Within r²SCAN molecular dynamics, the recoil ejection of S from the surface of O-dosed single-layer MoS2, 5.7 O per nm² (kick along the outward normal to the S atom, which has 2 S-Mo and 1 S-S bonds to the surface and lies 4.55 Å below the highest atom, 1.40 nm² cell at 0 K, one trajectory after a recoil of 6.802 eV) is found to have a greatest force pulling the S back of 3.64 eV/Å, a rise of the S at the greatest force of 0.71 Å, an angle of its flight from the normal (as the S comes clear) of 35 degrees, a kinetic energy of its lateral motion (as the S comes clear) of 0.46 eV, a kinetic energy of the slab (as the S comes clear) of 1.29 eV and a largest displacement in the slab (as the S comes clear) of 1.26 Å.